First-principles data

Task: estimate the transition-state theory on r2SCAN+rVV10 result for the reaction HfI4 → HfI3* + I* at a full inhibitor layer of bis(dimethylamino)dimethylsilane (bound by SiMe2(NMe2)2 → SiC4H12N* + C2H6N*; 1.3 per nm²) on clean (110) surface of tungsten (supercell area 1.48 nm², p$_{gas}$ = 10 Pa) (remark: not checked against measurements; from a constrained structure, not a true saddle; the inhibitors move aside, over an unknown barrier; the rate leaves out the wait in a deeper state, so may be far too fast; the top may be a constrained point on the way into the layer; with estimated vibrations).
Answer: log10 of the prefactor of the reaction from the adsorbed state in s⁻¹ at 250 °C 13.3 and common logarithm of the forward reaction rate coefficient (per second, from the adsorbed state) at 250 °C 3.5

Q: What does transition-state theory on r2SCAN+rVV10 give for the reaction Mo(PhEt)2 → Mo(PhEt)* + PhEt* (Mo(PhEt)2 = bis(ethylbenzene)molybdenum) at a full inhibitor layer of 3-hexyne (bound by hexyne → C6H9* + ½ H2; 3.3 per nm²) on clean (110) surface of molybdenum (supercell area 1.54 nm², p$_{gas}$ = 10 Pa) (remark: not checked against measurements; a surface atom is drawn up, over an unknown barrier; from a constrained structure, not a true saddle; its electronic state is in doubt; the inhibitors move aside, over an unknown barrier; with estimated vibrations)?
A: The log10 of the prefactor of the reaction from the adsorbed state in s⁻¹ at 250 °C is 13.7 and the common logarithm of the forward reaction rate coefficient (per second, from the adsorbed state) at 250 °C is -68.9.

Task: estimate the transition-state theory on r2SCAN+rVV10 result for the reaction [C2H5O]* + MoCl5 → Cl* + [C2H5O]MoCl4 at a full inhibitor layer of ethanol (bound by EtOH + OH* → C2H5O* + H2O; 3.4 per nm²), less one molecule per cell, on amorphous SiO$_{2}$ with 4.1 OH per 100 Å² of surface (supercell area 1.45 nm², p$_{gas}$ = 10 Pa) (remark: not checked against measurements; one patch of a glass that a learned potential made; the slab has a lower form; with estimated vibrations).
Answer: log10 of the prefactor of the reaction from the adsorbed state in s⁻¹ at 400 °C 13.2 and common logarithm of the forward reaction rate coefficient (per second, from the adsorbed state) at 400 °C 2.5

Q: What does transition-state theory on r2SCAN+rVV10 give for the reaction [C2H2N3]* + Ru(EtCp)2 → EtCp* + [C2H2N3]Ru(EtCp) (Ru(EtCp)2 = bis(ethylcyclopentadienyl)ruthenium) at a full inhibitor layer of 1,2,4-triazole (bound by triazole + NH2* → C2H2N3* + NH3; 3.4 per nm²), less one molecule per cell, on amorphous Si$_{3}$N$_{4}$ surface with 4.3 NH$_{2}$ nm⁻² and 4.3 NH nm⁻² (supercell area 1.16 nm², p$_{gas}$ = 10 Pa) (remark: not checked against measurements; from a constrained structure, not a true saddle; its edge-sharing tetrahedra may be unusually reactive; one patch of a glass that a learned potential made; the slab has a lower form; with estimated vibrations)?
A: The log10 of the prefactor of the reaction from the adsorbed state in s⁻¹ at 250 °C is 12.9 and the common logarithm of the forward reaction rate coefficient (per second, from the adsorbed state) at 250 °C is -41.2.